First-principles data

hydroxylated (101) surface of α-cristobalite SiO2 with 4.9 single silanol groups nm⁻², etch step (*O)SiF3 + HF(g) + HF(g) → *OH + HF(g) + SiF4(g) (HF breaking the last Si-O back bond, with a second HF as the proton's relay; once the site has reacted with 2 HF), 1.63 nm² cell by rev-vdW-DF2//r²SCAN+rVV10 (remark: r2SCAN+rVV10 missed its lab check on barriers; a higher saddle may lie on the way; the saddle covers only a later part of the step; the saddle covers only part of the step) => activation energy of the reverse reaction, measured from the adsorbed products 1.09 eV
H-terminated Ge(001)-(2×1), reaction GeH3SiH3(g) + H* → GeH3* + SiH4(g) (exchange with a surface group; the two bonds swap partners) at a surface Sn atom next to Ge, 2.56 nm² cell by RPBE//r²SCAN+rVV10 (remark: not checked against measurements; the path's product lies well above the lowest) => reverse reaction barrier relative to the adsorbed product state 0.93 eV